First-principles data

AgScSeTe (#10) / DFT (r2SCAN) / average distance from the Sc site to its 8 nearest neighbors 2.989 Å